DFT results

When monoclinic ordered In0.25Ga0.75N (space group Cm) is calculated with DFT (LDA) (remark: doubtful: it includes the strain energy of another functional's geometry), the mixing energy relative to InN and GaN in the P63mc structure is 51.21 meV per atom.